Computed values

r²SCAN+U gives V₂O₃F (Imma) (at 600 K) a lattice thermal conductivity of 7.4 W/(m K), an isotopically pure lattice thermal conductivity of 7.4 W/(m K), a lattice thermal conductivity in 100 nm grains of 6.0 W/(m K), a lattice thermal diffusivity of 2.0 mm²/s, an isochoric heat capacity of 3.65 MJ/(m³ K) and a heat capacity weighted anharmonic linewidth percent of frequency of 2.6.

r²SCAN with spin–orbit coupling predicts that NaCdSb (Pnma) (remark: The undoped crystal's own electrons and holes change the coefficient by 10 μV/K or more up to 10¹⁸ per cm³ at 300 K, up to 10¹⁹ at 600 K and up to 10²⁰ at 900 K, and the second set's often at heavier doping and lower temperature too. Those values, of which some even have their sign reversed, hang on the gap, and on giving electrons and holes the same relaxation time. r2SCAN usually makes a gap too narrow. HSE06 gives these bands a gap of 0.43 eV) has a undoped Seebeck coefficient (c, 300 K) of -415 μV/K, a undoped Seebeck coefficient (c, 600 K) of -249 μV/K and a undoped Seebeck coefficient (c, 900 K) of -201 μV/K.

r²SCAN predicts that BaSc₂Se₄O₁₂ (P1̄) has a highest polar longitudinal frequency of 881 cm-1.

HSE06 with spin–orbit coupling gives p-type conduction in InGeS₃ (P3̄1m) a highest power factor over relaxation time (300 K) of 16 ×10¹⁰ W/(m K² s), a highest power factor over relaxation time (600 K) of 32 ×10¹⁰ W/(m K² s) and a highest power factor over relaxation time (900 K) of 42 ×10¹⁰ W/(m K² s).

r²SCAN gives CaY2O4 (Cmcm) (at 300 K) a cubic forces at classical thermal displacements percent of harmonic of 15, a four phonon percent of heat carrying phonons scattering of 15 and a tunnelling percent of conductivity of 10.

r²SCAN gives bismuth copper platinum oxide (Bi₂CuPtO₆) (P2₁/c) (at 300 K) a frequency below which heat is carried (50%) of 42 cm-1 and a frequency below which heat is carried (90%) of 127 cm-1.

r²SCAN with spin–orbit coupling gives electrons as charge carriers in yttrium tantalum nitride (YTa₃N₆) (P2₁/m) (remark: The undoped crystal's own electrons and holes change the coefficient by 10 μV/K or more up to 10¹⁸ per cm³ at 900 K, and the second set's often at heavier doping and lower temperature too. Those values hang on the gap, and on giving electrons and holes the same relaxation time. r2SCAN usually makes a gap too narrow. HSE06 gives these bands a gap of 1.29 eV) a Seebeck coefficient at 300 K (doping 1e+18 per cm³) of -493 μV/K, a Seebeck coefficient at 300 K (doping 1e+19 per cm³) of -296 μV/K, a Seebeck coefficient at 300 K (doping 1e+20 per cm³) of -115 μV/K and a Seebeck coefficient at 300 K (doping 1e+21 per cm³) of -20 μV/K.

r²SCAN gives τ-AlMn (P4/mmm) a mean on site force constant (Mn) of 136 N/m and a mean on site force constant (Al) of 133 N/m.

HSE06 with spin–orbit coupling gives p-type conduction in InBF₄ (Pmn2₁) a Seebeck coefficient at 600 K (doping 1e+18 per cm³) of 819 μV/K, a Seebeck coefficient at 600 K (doping 1e+19 per cm³) of 620 μV/K, a Seebeck coefficient at 600 K (doping 1e+20 per cm³) of 422 μV/K and a Seebeck coefficient at 600 K (doping 1e+21 per cm³) of 224 μV/K.

r²SCAN with spin–orbit coupling gives orthorhombic Ru₂Si₃ (remark: The undoped crystal's own electrons and holes change the coefficient by 10 μV/K or more up to 10¹⁸ per cm³ at 900 K, and the second set's often at heavier doping and lower temperature too. Those values hang on the gap, and on giving electrons and holes the same relaxation time. HSE06 gives these bands a gap of 1.08 eV) a undoped conductivity over relaxation time (600 K) of 0.0096 ×10¹⁸ per Ω m s and a undoped conductivity over relaxation time (900 K) of 0.13 ×10¹⁸ per Ω m s.

r²SCAN predicts that thorium titanium oxide (ThTi₂O₆) (C2/c) has a static dielectric constant of 34.

r²SCAN predicts that aluminum vanadium oxide (AlVO₄) (Cmcm) (at 600 K) has a median free path (heat carriers) of 17 nm, a median speed (heat carriers) of 4.1 km/s and a median lifetime (heat carriers) of 3.9 ps.

r²SCAN+rVV10 gives bismuth scandium telluride (BiScTe₃) (R3m) (at 300 K) a frequency below which heat is carried in 100 nm grains (50%) of 41 cm-1 and a frequency below which heat is carried in 100 nm grains (90%) of 77 cm-1.

r²SCAN with spin–orbit coupling predicts that electrons in TlVO3 (Pbcm) (remark: The electrons are so heavy that they may hop rather than move in bands, which the calculation assumes) has a Seebeck coefficient at 900 K (doping 1e+18 per cm³) of -836 μV/K, a Seebeck coefficient at 900 K (doping 1e+19 per cm³) of -637 μV/K, a Seebeck coefficient at 900 K (doping 1e+20 per cm³) of -439 μV/K and a Seebeck coefficient at 900 K (doping 1e+21 per cm³) of -240 μV/K.

HSE06 with spin–orbit coupling predicts that electrons in SrTi(AsO4)2 (C2/m) has a Seebeck coefficient at 600 K (doping 1e+18 per cm³) of -664 μV/K, a Seebeck coefficient at 600 K (doping 1e+19 per cm³) of -466 μV/K, a Seebeck coefficient at 600 K (doping 1e+20 per cm³) of -268 μV/K and a Seebeck coefficient at 600 K (doping 1e+21 per cm³) of -86 μV/K.

HSE06 with spin–orbit coupling gives p-type conduction in beta-UCdO₄ a Seebeck coefficient at 600 K (doping 1e+18 per cm³) of 831 μV/K, a Seebeck coefficient at 600 K (doping 1e+19 per cm³) of 632 μV/K, a Seebeck coefficient at 600 K (doping 1e+20 per cm³) of 434 μV/K and a Seebeck coefficient at 600 K (doping 1e+21 per cm³) of 236 μV/K.

r²SCAN predicts that CuAuIn2S4 (Fmm2) (remark: signs depend on the cell's orientation) has an electrons' part of the Pockels coefficient (r42) of -1.73 pm/V, an electrons' part of the Pockels coefficient (r33) of -1.55 pm/V, an electrons' part of the Pockels coefficient (r51) of 2.47 pm/V, an electrons' part of the Pockels coefficient (r23) of -2.02 pm/V and an electrons' part of the Pockels coefficient (r13) of 2.38 pm/V.

r²SCAN+U gives Sr2Mn2SnO8 (C2/m) an energy above hull of 53 meV/atom, a density of 5.08 g/cm³ and a formation energy with spin-orbit coupling of -2.361 eV/atom.

r²SCAN predicts that ZnCdSi₂As₄ (I4̄) has an electronic permittivity of 11.3, an ionic permittivity of 2.05, a refractive index of 3.36, a birefringence of 0.016, a reflectance below the gap of 0.293 and an electronic polarisability of 33.6 Å³ per formula unit.

r²SCAN+rVV10 predicts that InGeAsS (P3m1) has a mean phonon frequency (In) of 120 cm-1, a mean phonon frequency (Ge) of 183 cm-1, a mean phonon frequency (As) of 165 cm-1 and a mean phonon frequency (S) of 246 cm-1.

r²SCAN predicts that EuLi₂SiO₄ (P3₁21) (at 300 K) has a frequency below which heat is carried (50%) of 54 cm-1 and a frequency below which heat is carried (90%) of 197 cm-1.

r²SCAN predicts that europium ruthenium arsenide (EuRu₂As₂) (I4/mmm) has a rms displacement at 298 K (Eu, c) of 0.092 Å, a rms displacement at 298 K (Eu, perpendicular to c) of 0.097 Å, a rms displacement at 298 K (Ru, c) of 0.107 Å, a rms displacement at 298 K (Ru, perpendicular to c) of 0.062 Å, a rms displacement at 298 K (As, c) of 0.091 Å and a rms displacement at 298 K (As, perpendicular to c) of 0.075 Å.

r²SCAN+rVV10 gives LaCuSe2 (P21/c) (at 300 K) a frequency below which heat is carried (50%) of 39 cm-1 and a frequency below which heat is carried (90%) of 122 cm-1.

r²SCAN with spin–orbit coupling gives electrons as charge carriers in SrBaGeO₄ (P2₁2₁2₁) a highest power factor over relaxation time (300 K) of 2.6 ×10¹⁰ W/(m K² s), a highest power factor over relaxation time (600 K) of 7.2 ×10¹⁰ W/(m K² s) and a highest power factor over relaxation time (900 K) of 13 ×10¹⁰ W/(m K² s).